Calculations on Sn3Sb2Se6 in P-31m with DFT-LDA (remark: doubtful: it includes the strain energy of another functional's geometry) yield an E$_{form}$ of -0.29 eV atom⁻¹. Calculations on TaTcIrGa in P4$_{2}$/mmc with r2SCAN meta-GGA yield an E$_{form}$ of -0.53 eV atom⁻¹. Calculations on Zn4As3P5 in P1 with DFT (PBEsol) yield an E$_{form}$ of -0.17 eV atom⁻¹. Calculations on Ba$_{2}$Au$_{2}$STeF$_{2}$ in P4mm with r2SCAN meta-GGA yield an E$_{form}$ of -2.09 eV atom⁻¹.